Simulation summary

Task: estimate the r2SCAN meta-GGA result for VPd$_{15}$Sn$_{4}$ [P4/mmm].
Answer: modulus of rigidity 65 GPa and Young's modulus 172 GPa

Task: estimate the r2SCAN meta-GGA result for the (110) surface of NbCoSn [F-43m] (no spin).
Answer: work function φ 4.4 eV

Task: estimate the r2SCAN meta-GGA result for Cr$_{9}$FeB$_{6}$ [I4/m].
Answer: modulus of rigidity 199 GPa and Young's modulus 467 GPa

Task: estimate the PBEsol+DMFT at 600 K with a fixed double counting result for ScMn2Ga5 [I4/mmm].
Answer: magnetic-ion share of the DMFT DOS at the gap edge where that share is smaller (0 if gapless or if a wide band sets the gap) 0.00 % and DMFT average long-lived local moment per Mn atom 2.89 μB

Q: What does r2SCAN meta-GGA give for La$_{2}$Mo$_{4}$O$_{15}$ [P$\bar{1}$] (nonmagnetic calculation)?
A: The bulk modulus is 55 GPa.

Task: estimate the HSE06 hybrid DFT result for HfWO$_{4}$ [P2/c].
Answer: calculated bandgap energy 1.4 eV

Task: estimate the r2SCAN meta-GGA result for Al2TeS2 [Cc].
Answer: net magnetization 0.0 μB per atom

Task: estimate the r2SCAN meta-GGA result for PbMg$_{2}$Cl$_{6}$ [P$\bar{3}$1m].
Answer: mean atomic volume 27 A^3/atom

Task: estimate the r2SCAN meta-GGA result for Y$_{3}$Cu(011) surface [Pnma].
Answer: surface energy per unit area 1.1 J/m2

Q: What does r²SCAN+U give for ZnV3O7 [Pnma]?
A: The E$_{f}$ is -2.3 eV per atom.

Task: estimate the derived from G₀W₀@HSE06 result for CuAu-ordered In$_{0.5}$Ga$_{0.5}$P [P$\bar{4}$m2].
Answer: band gap increase from HSE06 to G0W0 0.23 eV

Q: What does r2SCAN meta-GGA give for spinel copper thiochromite?
A: The maximum local magnetic moment is 2.68 μB, the saturation magnetisation μ_0M_s is 0.50 T, the abs((N_↑ − N_↓)/(N_↑ + N_↓)) at E$_{F}$ is 61 % and the E(lowest non-FM order) − E(FM) is 42 meV per magnetic atom.
When it is measured, the saturation moment per atom is 0.654 μB (spinel, 4 K).

Task: estimate the r2SCAN meta-GGA result for Co$_{5}$Pt$_{7}$ [Cm].
Answer: net magnetization 1.0 μB per atom

Task: estimate the DD-r²SCANH with spin-orbit coupling result for Cs2PbO2 [P-1].
Answer: bandgap difference (lowest direct − fundamental, DD-r2SCANH) 0.00 eV

Q: What does r²SCANh give for Rb$_{2}$Lu$_{4}$Cu$_{4}$S$_{9}$ [C2/m]?
A: The calculated bandgap energy is 1.9 eV.

Task: estimate the r²SCAN+rVV10 result for Ba$_{2}$(O$_{2}$)F$_{2}$ [C2/m].
Answer: net magnetization 0.0 μB per atom